Computed values

At the PET-OMat-S (machine-learned potential) level, a (111) slab of Ni6In2C in Fm-3m (4.3 Å thin film) shows a surface energy γ of 1.27 J/m^2. According to HSE06, Cu3AgPb2Te6 in P1 (remark: doubtful: it includes the strain energy of another functional's geometry) has a formation energy per atom of -0.15 eV atom⁻¹. According to PBEsol, Mg2Zn3Se4Te in R3m has a bulk modulus B_0 of 53 GPa. According to r2SCAN+SOC, neutral platinum on the copper site (Pt_Cu) (site 1 of 2) in PtCu6Zn in P4/mmm (pure-element reservoirs, 32-atom supercell) has a defect formation energy of -0.30 eV. According to r2SCAN+D3(BJ), C substituting for Se (3-fold site) in rhombohedral Bi2Se3 in R-3m (4.76% C) has a lattice parameter a of 4.118 Å, a lattice parameter c of 29.10 Å, a mean distance between the dopant and its 3 nearest neighbours of 2.325 Å and a per-atom volume change ΔV/V_0 of -1.757 %. According to HSE06, P substituting for Se (next to 2 Pb and 4 Sn) in PbSnSe2 in P-1 (1 in 12) has a computed E_LUMO − E_HOMO of 0.000 eV. At the HSE06 level, a (100) slab of PdAgF4 in C2/m (10.7 Å thin film) (remark: doubtful: it includes the strain energy of another functional's geometry) shows a surface energy γ of 0.04 J/m^2. According to PBEsol, Ta4V3C7 in R-3m has a mean density of states in a window of roughly ±0.4 eV centred on E_F of 0.437 states/eV per atom, a G_VRH of 220.0 GPa, an E_VRH of 539.8 GPa, a C11 of 614.8 GPa, a C12 of 164.9 GPa and a C13 of 210.9 GPa. At the WC level, Cu substituting for Ag in AgBiF5 in C2/c (1 in 4) (remark: doubtful: it includes the strain energy of another functional's geometry) shows a ΔE_sub of -0.94 eV. At the r²SCAN level, a (11-20) slab of Y3PS2 in P-3m1 (5.8 Å thin film) shows a work function φ of 2.74 eV. According to N12, Sr5AgZn4 in P4/mmm has a mean density of states in a window of roughly ±0.2 eV centred on E_F of 0.706 states/eV per atom. According to rVV10, a 2D sheet of chromium selenide bromide in Pmmn (2-layer slab) has a net magnetization of 1.00 μB per atom. At the r²SCAN level, a (110) slab of W5RuIr4 in P4/mmm (7.8 Å thin film) shows a surface energy γ of 3.65 J/m^2. At the optPBE-vdW level, a rhodium-for-iron substitution (Rh_Fe) in Heusler FeCo2Ga (1 of 8 replaced) shows a mean density of states in a window of roughly ±0.4 eV centred on E_F of 0.556 states/eV per atom, a spin polarisation of the electronic states near the Fermi level of -15.02 %, a total magnetic moment per cell of 37.03 μB and a largest local spin magnetic moment μ_spin of 2.689 μB. According to BEEF-vdW, a lutetium-for-yttrium substitution (Lu_Y) (14-fold site) in Y5Ir3 in P63/mcm (1 of 20 replaced) has a mean density of states in a window of roughly ±0.4 eV centred on E_F of 0.717 states/eV per atom. According to HISS, a (010) slab of Ni5Ge in Cmmm (20.7 Å thin film) (remark: doubtful: the cells may be in different spin or electronic states, so their differences needn't come from the stated change) has a net magnetization of 0.53 μB per atom. According to optB88-vdW, the (001) surface of Au6CuIn2 in P42/mnm (8.0 Å film) (remark: doubtful: it includes the strain energy of another functional's geometry) has a surface energy γ of 1.05 J/m^2. According to PBEsol, a niobium-for-titanium substitution (Nb_Ti) (13-fold site) in Ti9In3O2 in P-3m1 (1 of 18 replaced) has a mean density of states in a window of roughly ±0.4 eV centred on E_F of 0.964 states/eV per atom. At the PBEsol level, a (110) slab of Hf3SiN in Cmcm (9.6 Å thin film) shows a work function φ of 3.69 eV. At the PBEsol level, a silver-for-gold substitution (Ag_Au) in HfAuIn in F-43m (1 of 16 replaced) shows a ΔE_sub of 1.29 eV. According to HSE06, the (101) surface of TaW6 in I4/mmm (9.4 Å film) has a computed band-gap energy of 0.00 eV. At the BLYP level, a (010) slab of SrAg2GaSn in Imm2 (4.5 Å thin film) (remark: doubtful: it includes the strain energy of another functional's geometry) shows a surface energy γ of 0.52 J/m^2. According to r²SCAN, a neutral potassium monovacancy (V_K) (10-fold site) in K2As3 in Fmmm (30-atom supercell) has a mean radial displacement of the defect's first coordination shell (positive outward) of 0.026 Å and a largest displacement of a host atom of 0.131 Å. According to PBEsol, Na2Li2SrP2 in R-3m (remark: without LO-TO splitting) has a maximum zone-center phonon frequency (no LO-TO splitting) of 384 cm-1.